Simulation summary

Calculations on a free-standing (111) film of 5 cation layers cut from cubic (fluorite, Fm-3m) CeO2 (with 1 H2O taken up on each face per 51 Å² cell) with one-shot HSE06 on r²SCAN+rVV10 orbitals and geometries (remark: not checked against measurements) yield an energy relative to the bulk cubic (fluorite, Fm-3m) phase and free H2O at 0 K of 206.4 meV per cation.